[r2SCAN+U] PuMnRbBr6 (P-31c): formation energy = -1.76 eV/atom
[r2SCAN+rVV10] AuLaCaTe3 (C2/m): formation energy = -1.33 eV/atom
[r²SCAN] IrRhLu2 (Fm-3m): formation energy = -1.04 eV/atom
[r²SCAN] La4AuAl (P21/m): formation energy = -0.44 eV/atom